HSE06 run on cubic antiperovskite Mg3SbN, (210) surface plane, top layer half a plane of MgSb, then Mg2N, from the bulk band edges finished: E_vac − E_CBM = 3.22 eV
r2SCAN run on wurtzite GaN, substitutional lithium on the gallium site complexed with fluorine in an interstitial position (Li_Ga–F_i) (remark: Li_Ga–F_i(+1) can rearrange into a lower defect; Li_Ga–F_i can rearrange into a lower defect; F_i can rearrange into a lower defect) finished: binding energy of the complex (energy released on pairing) for Li_Ga^0 + F_i^+1 -> (Li_Ga–F_i)^+1 = 1.97 eV